First-principles data

When laihunite (Fe3Si2O8) is calculated with r2SCAN+U, the bulk modulus is 131 GPa.
When PdSeO4 (palladium selenate) (C2/c, No. 15) is calculated with DFT-r2SCAN, the elastic constant (C44) is 12.4 GPa, the elastic constant (C55) is 36.9 GPa, the elastic constant (C66) is 20.7 GPa, the elastic constant (C15) is -17.0 GPa, the elastic constant (C25) is 6.5 GPa and the elastic constant (C35) is -17.6 GPa.
When EuGa2O(BO3)2 (C2, No. 5) is calculated with DFT-r2SCAN, the resistivity times mean free path along worst axis is 607 ×10⁻¹⁶ Ω m² and the spin polarisation of current is 1 %.
When VO2 (vanadium dioxide) (Imm2, No. 44) is calculated with r2SCAN+U, the mean electron effective mass is 4.60 electron masses.
We ran DFT-r2SCAN on SrNi4In6 (I-42m) and found that its quadrupole coupling size (Ni) is 8.84 MHz and its highest NQR line (Ni) is 4.57 MHz.
We ran r2SCAN+rVV10 on Cs2AgRuCl6 (Fm-3m, No. 225) and found that its nearest neighbours (Ru–Cl) is 2.39 Å, its nearest neighbours (Ag–Cl) is 2.68 Å and its nearest neighbours (Cs–Cl) is 3.59 Å.
When Rb2Bi2NpS6 (C2/m, No. 12) is calculated with r2SCAN+rVV10, the electrons per atom (filled shells, Np 5f) is 3.9, the band centre from the valence band top (filled shells, Np 5f) is -0.86 eV, the electrons per atom (filled shells, S 3p) is 4.7 and the band centre from the valence band top (filled shells, S 3p) is -2.20 eV.
We ran DFT-r2SCAN on Ca2Pd5Zn2In (P4/mbm) and found that its field gradient Vzz (Ca) is -1.44 ×10²¹ V/m², its field gradient's asymmetry (Ca) is 0.81, its quadrupole coupling size (Ca) is 1.42 MHz, its highest NQR line (Ca) is 0.282 MHz, its field gradient Vzz (Zn) is -5.12 ×10²¹ V/m² and its field gradient's asymmetry (Zn) is 0.09.